Simulation summary

Task: estimate the r2SCAN+DMFT at 600 K, paramagnetic, with an assumed rate for phonons result for pyrochlore Ir₂La₂O₇ (double counting: following, bands: r2scan, kelvin: 600) (remark: with mostly assumed scattering).
Answer: ρ_DMFT(600 K) 421 uOhm cm

Task: estimate the r2SCAN+DMFT at 600 K with a fixed double counting, paramagnetic, with an assumed rate for phonons result for Fe₃Te (P4/nmm) (double counting: fixed, bands: r2scan, kelvin: 600).
Answer: ρ_DMFT(600 K) 212 uOhm cm and paramagnetic DMFT Seebeck coefficient at 600 K -3 μV/K

Q: What does r2SCAN+DMFT at 600 K with a fixed double counting, paramagnetic, with an assumed rate for phonons give for Co₇Ni (P-6m2) (double counting: fixed, bands: r2scan, kelvin: 600)?
A: The ρ_DMFT(600 K) is 33 uOhm cm.

Task: estimate the r2SCAN+DMFT at 600 K with a fixed double counting, paramagnetic, with an assumed rate for phonons result for MnPd2 (Immm) (double counting: fixed, bands: r2scan, kelvin: 600).
Answer: ρ_DMFT(600 K) 74 uOhm cm and DMFT Seebeck coefficient at 600 K 35 μV/K

Q: What does r2SCAN+DMFT at 600 K with a fixed double counting, paramagnetic, with an assumed rate for phonons give for AsFe₂Mn₂S (Cmcm) (double counting: fixed, bands: r2scan, kelvin: 600)?
A: The ρ_DMFT(600 K) is 247 uOhm cm and the paramagnetic DMFT Seebeck coefficient at 600 K is -14 μV/K.

Task: estimate the r2SCAN+DMFT at 600 K with a fixed double counting, paramagnetic, with an assumed rate for phonons result for CErFe (P4₂/mmc).
Answer: ρ_DMFT(600 K) 108 uOhm cm

Q: What does r2SCAN+DMFT at 600 K with a fixed double counting, paramagnetic, with an assumed rate for phonons give for Fe₃Se (Pmmn) (double counting: fixed, bands: r2scan, kelvin: 600)?
A: The ρ_DMFT(600 K) is 178 uOhm cm and the paramagnetic DMFT Seebeck coefficient at 600 K is -1 μV/K.

Task: estimate the r2SCAN+DMFT at 600 K with a fixed double counting, paramagnetic, with an assumed rate for phonons result for CFe₁₇Tb₂ (C2/m).
Answer: ρ_DMFT(600 K) 100 uOhm cm

Q: What does r2SCAN+DMFT at 600 K with a fixed double counting, paramagnetic, with an assumed rate for phonons give for Fe₃Mn₃Si₂ (R3m)?
A: The ρ_DMFT(600 K) is 158 uOhm cm and the paramagnetic DMFT Seebeck coefficient at 600 K is -9 μV/K.

Q: What does r2SCAN+DMFT at 600 K with a fixed double counting, paramagnetic, with an assumed rate for phonons give for Y11Fe12C18 (Pmm2)?
A: The ρ_DMFT(600 K) is 227 uOhm cm.

Q: What does r2SCAN+DMFT at 600 K with a fixed double counting, paramagnetic, with an assumed rate for phonons give for Tl5Fe8Te10 (I4/m) (double counting: fixed, bands: r2scan, kelvin: 600)?
A: The ρ_DMFT(600 K) is 526 uOhm cm and the paramagnetic DMFT Seebeck coefficient at 600 K is -39 μV/K.

Task: estimate the r2SCAN+DMFT at 600 K with a fixed double counting, paramagnetic, with an assumed rate for phonons result for Heusler Co₂MnSn (double counting: fixed, bands: r2scan, kelvin: 600).
Answer: ρ_DMFT(600 K) 176 uOhm cm

Q: What does r2SCAN+DMFT at 600 K with a fixed double counting, paramagnetic, with an assumed rate for phonons give for GaMnY (P-62m)?
A: The ρ_DMFT(600 K) is 267 uOhm cm and the paramagnetic DMFT Seebeck coefficient at 600 K is 8 μV/K.

Task: estimate the r2SCAN+DMFT at 600 K, paramagnetic, with an assumed rate for phonons result for O₆Ru₂V (P4₂/mnm) (double counting: following, bands: r2scan, kelvin: 600) (remark: with mostly assumed scattering).
Answer: ρ_DMFT(600 K) 161 uOhm cm and DMFT Seebeck coefficient at 600 K 18 μV/K

Q: What does r2SCAN+DMFT at 600 K with a fixed double counting, paramagnetic, with an assumed rate for phonons give for MnFe2GeN (I4/mcm)?
A: The ρ_DMFT(600 K) is 195 uOhm cm and the paramagnetic DMFT Seebeck coefficient at 600 K is 16 μV/K.

Q: What does r2SCAN+DMFT at 600 K with a fixed double counting, paramagnetic, with an assumed rate for phonons give for Fe₃Ge₆Mn (P-4c2) (double counting: fixed, bands: r2scan, kelvin: 600)?
A: The ρ_DMFT(600 K) is 444 uOhm cm.